First-principles data

* [WO(C2O4)(OH)2(H2O)]⁰(aq), distorted octahedral, singlet, ligand bound by 2 carboxyl O; ligand, in any protonation state: oxalate: ωB97M-V/SMD//B3LYP-D4 with no outer waters W IAO atomic charge 2.15 e, intrinsic atomic orbital charge on the oxalate ligand -1.17 e, IAO charge on the oxo ligand -0.55 e, net IAO charge on the coordinated water molecule 0.15 e, average intrinsic atomic orbital (IAO) charge per OH ligand -0.29 e, q_IAO(most positive H) 0.442 e
* [WF7(OH)]²⁻ anion in water, triangular dodecahedron, spin multiplicity 1: ωB97M-V/SMD//B3LYP-D4 with no outer waters W IAO atomic charge 2.48 e, mean IAO partial charge on the F ligands -0.58 e, IAO fragment charge of the hydroxido ligand -0.39 e, q_IAO(most positive H) 0.397 e
* [WO2(C2H4O2)2(OH)2]⁰(aq), distorted octahedral, singlet, ligand bound by 2 carboxyl O, protonated at carboxyl O ×2; ligand, in any protonation state: acetate: ωB97M-V/SMD//B3LYP-D4 with no outer waters W IAO atomic charge 2.06 e, mean intrinsic atomic orbital charge per acetate ligand 0.05 e, average intrinsic atomic orbital (IAO) charge per OH ligand -0.39 e, mean IAO partial charge per oxo oxygen -0.69 e, q_IAO(most positive H) 0.422 e
* [WF7]⁻ in aqueous solution, capped octahedral, singlet: ωB97M-V/SMD//B3LYP-D4 with no outer waters W IAO atomic charge 2.56 e, mean IAO partial charge on the F ligands -0.51 e